- tetragonal FrTcF8 (P4/nmm, #129): r2SCAN shifted to the HSE06 gap n(0) 1.77, high-frequency dielectric constant 3.13, refractive index at 589 nm 1.83, long-wavelength birefringence 0.034, birefringence at 589 nm 0.022, direct absorption edge (α = 1 μm⁻¹) 3.03 eV
- rhombohedral cesium hexabromouranate(V) (R-3m, #166): r2SCAN+U shifted to the HSE06 gap n(0) 1.84, high-frequency dielectric constant 3.37, refractive index at 589 nm 1.93, long-wavelength birefringence 0.003, birefringence at 589 nm 0.006, ν_d 8.6
- rhombohedral Ra2SbCl (R-3m, #166): r2SCAN+rVV10 shifted to the HSE06 gap n(0) 2.52, high-frequency dielectric constant 6.34, refractive index at 589 nm 2.94, long-wavelength birefringence 0.022, birefringence at 589 nm 0.088, direct absorption edge (α = 1 μm⁻¹) 1.63 eV
- half-Heusler ZrCoAs: r2SCAN shifted to the HSE06 gap n(0) 3.90, high-frequency dielectric constant 15.2, refractive index at 589 nm 4.65, direct absorption edge (α = 1 μm⁻¹) 2.64 eV, calculated energy difference ΔE (absorption onset minus band gap) 0.79 eV, direct absorption edge (α = 10 μm⁻¹) 2.66 eV
- hexagonal FrYPo2 (P6_3/mmc, #194): r2SCAN shifted to the HSE06 gap + SOC n(0) 2.80, high-frequency dielectric constant 7.86, refractive index at 589 nm 3.40, long-wavelength birefringence 0.103, birefringence at 589 nm 0.670, direct absorption edge (α = 1 μm⁻¹) 1.37 eV
- rhombohedral CsNa2TlF6 (R3, #146): r2SCAN shifted to the HSE06 gap n(0) 1.49, high-frequency dielectric constant 2.23, refractive index at 589 nm 1.51, long-wavelength birefringence 0.005, birefringence at 589 nm 0.006, ν_d 50
- rhombohedral Y2AgF7 (R-3m, #166): r2SCAN shifted to the HSE06 gap n(0) 1.53, high-frequency dielectric constant 2.35, refractive index at 589 nm 1.54, long-wavelength birefringence 0.023, birefringence at 589 nm 0.024, ν_d 78
- C10H2F4 (P21/c): r2SCAN+rVV10 shifted to the HSE06 gap n(0) 1.85, high-frequency dielectric constant 3.43, refractive index at 589 nm 1.95, long-wavelength birefringence 0.659, birefringence at 589 nm 0.798, ν_d 11
- Tl5BiF8 (R-3m): r2SCAN shifted to the HSE06 gap + SOC n(0) 1.81, high-frequency dielectric constant 3.29, refractive index at 589 nm 1.87, long-wavelength birefringence 0.010, birefringence at 589 nm 0.008, ν_d 19
- Li2GaBO4 (I-4): r2SCAN shifted to the HSE06 gap n(0) 1.69, high-frequency dielectric constant 2.85, refractive index at 589 nm 1.70, long-wavelength birefringence 0.021, birefringence at 589 nm 0.022, ν_d 65
- monoclinic Sr3BiV3O12 (C2/m, #12): r2SCAN shifted to the HSE06 gap n(0) 2.07, high-frequency dielectric constant 4.29, refractive index at 589 nm 2.13, long-wavelength birefringence 0.048, birefringence at 589 nm 0.045, ν_d 24
- Rb2SnAsH (P21/m): r2SCAN+rVV10 shifted to the HSE06 gap n(0) 2.48, high-frequency dielectric constant 6.16, refractive index at 589 nm 2.88, long-wavelength birefringence 0.546, birefringence at 589 nm 1.069, direct absorption edge (α = 1 μm⁻¹) 1.18 eV